Calculated properties

crystal; space group; theory; heat of formation [eV per atom]; measured
NdRuSi; P4/nmm, no. 129; r2SCAN meta-GGA; -0.83; -
Li2BaPt2; I4/mmm; r2SCAN meta-GGA; -0.63; -
GeI2; R-3; r2SCAN+D4; -0.27; GeI2 (P-3m1): formation enthalpy = -92 kJ/mol (298 K)
BaCdGeS4; Ama2, no. 40; DFT (PBEsol); -1.04; -
ZnGa7Te8; R3m; r2SCAN meta-GGA; -0.34; -
ReRh; Pmma; r2SCAN meta-GGA; -0.20; -
CaSn2P2; R-3m, no. 166; r2SCAN+rVV10; -0.61; -
CdP2H6Br2; Cmcm, no. 63; r2SCAN+D4; -0.33; -